GGA-PBEsol run on Br1 Cl1 H4 O2 Zn1 (Cm) finished: E_f = -1.08 eV per atom